Calculated properties

Q: What does DFT (r2SCAN) give for an O dangling bond (backed by one Si) with added H near the interface of SiO2 on 3C-SiC(001) (3.6 Å into the amorphous SiO2 from interface 1) (remark: one site in one model; shallow levels aren't counted; a lower structure may be missing)?
A: The stable charge across the gap of 3C-SiC is 0.00 e.